crystal  space group  functional  formation enthalpy [eV atom⁻¹]
orthorhombic Hf<sub>2</sub>CuAl  Amm2, no. 38  r²SCAN  -0.27